Computed values

r2SCAN+SOC run on B1 magnesium selenide, Mg-site Lu (LuMg), 1 out of 27 (remark: doubtful) finished: ΔE_sub = -0.22 eV
r2SCAN+rVV10 run on Mo2Zn3O9 in P2_1/m, O-site H (HO) (site 7 of 7), 1 out of 18 finished: net spin magnetic moment per cell = 1 Bohr magnetons
HSE03 run on W6Ti in R-3m finished: density of electronic states g(E) within roughly 0.4 eV on either side of the Fermi level = 0.399 states/eV per atom
DFT (PBEsol) run on (100)-oriented Co3Mo2Si4 surface in Imm2, slab thickness = 7.7 Å finished: density of electronic states g(E) within roughly 0.2 eV on either side of the Fermi level = 0.439 states/eV per atom
DFT (PBEsol) run on YZn2Ga2 in P4/nmm, (100) surface, 8.1 Å film finished: density of electronic states g(E) within roughly 0.2 eV on either side of the Fermi level = 0.482 states/eV per atom
optB88-vdW run on Y2Co4GaGe3 in P-4m2, In substituting for Ga, 1 in 4 finished: density of electronic states g(E) within roughly 0.4 eV on either side of the Fermi level = 0.777 states/eV per atom
r2SCAN+rVV10 run on hexagonal Sb2Te in P-3m1, Sb-site In (InSb) (site 2 of 3), 1 out of 24 finished: density of electronic states g(E) within roughly 0.4 eV on either side of the Fermi level = 0.171 states/eV per atom
r2SCAN meta-GGA run on Sr2PtH6 in Cmce, neutral H interstitial, 36-atom cell finished: maximum host-atom displacement = 0.332 Å
r2SCAN meta-GGA run on CuFe4Ni3 in Cmmm finished: density of electronic states g(E) within roughly 0.4 eV on either side of the Fermi level = 0.556 states/eV per atom, spin polarisation near the Fermi level = -51.09 %, G_Hill = 86.52 GPa, VRH-averaged elastic modulus E = 225.6 GPa, ω_max(Γ) of the simulation cell = 303.4 1/cm, maximum atom-resolved spin moment = 2.950 Bohr magnetons
LAK run on (11-20)-oriented Be2MgP2 surface in P-3m1, slab thickness = 5.4 Å finished: calculated band gap = 0.94 eV
PBEsol+DMFT run on Al6VNb in P4/mmm finished: maximum long-time d-shell magnetic moment in the paramagnetic phase = 0.153 Bohr magnetons, largest unscreened (instantaneous) d-shell local moment = 1.842 Bohr magnetons
MACE-MPA-0 (machine-learned potential) run on FeSi2 in P4/mmm, (101) surface, 11.9 Å film finished: surface energy = 1.65 J m⁻²
PET-MAD-S 1.6 (machine-learned potential) run on Be4RbP3 in C2/m finished: average volume per atom = 16.2 Å³ per atom
WC run on (11-20)-oriented Ca3SeC3 surface in P-6m2, slab thickness = 10.1 Å finished: valence band maximum below the vacuum level = 3.26 eV
HSE06 hybrid DFT run on AgLa2P2O in C2/m finished: calculated smallest direct gap = 0.661 eV
HSEsol run on (100)-oriented Cu2RhFe surface in I-4m2, slab thickness = 7.3 Å (remark: doubtful: it includes the strain energy of another functional's geometry) finished: surface energy = 2.09 J m⁻²